DFT (r2SCAN) predicts that the (10-14) surface of Ta4CN3 [P63/mmc] has a work function of 3.86 eV.

r2SCAN+rVV10 gives BaSb3 (001) [C2/m] a work function of 2.84 eV.

DFT (r2SCAN) predicts that the (010) surface of OsIr2 [Cmcm] has a work function of 5.33 eV.

DFT (r2SCAN) gives TiHf2N (010) [Immm] a work function of 3.41 eV.

DFT (r2SCAN) gives Al2Pt2Ca (102) [I4/mmm] a work function of 3.64 eV.

DFT (r2SCAN) gives ReHf (211) [Pm-3m] a work function of 3.97 eV.

DFT (r2SCAN) gives Mg7La4Ge6 (100) [C2/m] a work function of 3.14 eV.

DFT (r2SCAN) gives the (121) surface of Y4NiS3 [P2/c] (no spin) a work function of 2.97 eV.

DFT (r2SCAN) predicts that the (001) surface of Sc4Ir5Ga [P4/mmm] has a work function of 4.73 eV.

DFT (r2SCAN) predicts that GaFe9 (101) [P4/m] has a work function of 3.96 eV.

DFT (r2SCAN) gives Heusler SnPd2Y (110) a work function of 3.45 eV.

DFT (r2SCAN) gives the (201) surface of CoN [P42/mnm] a work function of 4.82 eV.

DFT (r2SCAN) gives AlCo (112) [Imma] a work function of 4.69 eV.

DFT (r2SCAN) predicts that Ni4GeSi (013) [P21/m] (NM calculation) has a work function of 5.01 eV.

DFT (r2SCAN) predicts that A15 Mo3Ge (221) has a work function of 4.18 eV.

DFT (r2SCAN) gives TaSc2N3 (101) [Pnma] a work function of 1.80 eV.

DFT-PBEsol predicts that InPdMg (210) [F-43m] has a work function of 4.12 eV.

DFT (r2SCAN) gives the (01-18) surface of Ta4GeC3 [R-3m] a work function of 3.69 eV.

DFT (r2SCAN) gives Zn3Ni2Y (10-10) [P6/mmm] (NM calculation) a work function of 4.04 eV.

DFT (r2SCAN) gives the (0001) surface of Hf5Si3 [P63/mcm] a work function of 3.41 eV.

DFT (r2SCAN) gives CdTa2C (0001) [P-3m1] a work function of 4.39 eV.

DFT (r2SCAN) gives FeGe (101) [P4/mmm] a work function of 4.25 eV.

r2SCAN+rVV10 gives NbRaO3 (110) [Pm-3m] a work function of 2.99 eV.

DFT (r2SCAN) gives PtSbAs (100) [Pnma] a work function of 5.09 eV.